DFT results

La3Fe2Cr2CmO12 in Pmm2 by r2SCAN+U → largest spin moment within a sphere 6.53 μB
Sr$_{6}$ZnRu$_{2}$O$_{12}$ in C2/m, #12 by r2SCAN meta-GGA → largest spin moment within a sphere 1.42 μB
Y$_{3}$CoGa$_{3}$ in C2/m, #12 by r2SCAN meta-GGA → largest spin moment within a sphere 1.54 μB
Co$_{3}$Ti(PO$_{4}$)$_{4}$ in Pm, #6 by r2SCAN+U → largest spin moment within a sphere 3.03 μB
V5IrPt4 in P4/mmm by r2SCAN meta-GGA → largest spin moment within a sphere 1.12 μB
LaVSi in P4/nmm by r2SCAN meta-GGA → largest spin moment within a sphere 0.10 μB
Na$_{2}$Co(CO$_{3}$)$_{2}$ in P$\bar{1}$, #2 by r2SCAN+U → largest spin moment within a sphere 2.64 μB
KLiFe$_{2}$Cl$_{8}$ in C2/m, #12 by r2SCAN+U+rVV10 → largest spin moment within a sphere 3.90 μB
Cr$_{2}$NiRh in P4/mmm, #123 by r2SCAN meta-GGA → largest spin moment within a sphere 2.71 μB, mean spin splitting in the top 1 eV of filled states 0.132 eV, mean spin splitting in the bottom 1 eV of empty states 0.13 eV, largest spin polarisation of a current 16 %, best other order less best altermagnet 165 meV per magnetic atom
Sc$_{8}$Ni$_{2}$Zn in C2/m, #12 by r2SCAN meta-GGA → largest spin moment within a sphere 0.39 μB
Fr$_{2}$YbAgCl$_{6}$ in Fm$\bar{3}$m, #225 by r2SCAN+rVV10 → largest spin moment within a sphere 0.79 μB
CmHAt2 in P63/mmc by r2SCAN+rVV10 → largest spin moment within a sphere 6.44 μB
GaTiSe3 in P21/m by r2SCAN+rVV10 → largest spin moment within a sphere 0.76 μB
Pt$_{2}$FeAl in P4/mmm, #123 by r2SCAN meta-GGA → largest spin moment within a sphere 3.31 μB
YFe(AsO$_{4}$)$_{2}$ in I$\bar{4}$m2, #119 by r2SCAN+U → largest spin moment within a sphere 4.17 μB
LuMn$_{2}$O$_{5}$ in Pbam, #55 by r2SCAN+U → largest spin moment within a sphere 3.27 μB, best other order less best altermagnet -4.5 meV per magnetic atom